First-principles data

Calculations on AuNiSr2P2 (P-6m2) with HSE yield an elastic constant C33 of 108.1 GPa, an elastic constant C44 of 35.74 GPa, a Poisson's ratio (Hill average) of 0.326, a longitudinal speed of sound in a polycrystal of 4.264 km/s, a transverse speed of sound in a polycrystal of 2.165 km/s and an elastic Debye temperature of 259.3 K.
Calculations on LaNa2RbI6 (R3) with WC yield a volume of 42.8 Å³/atom.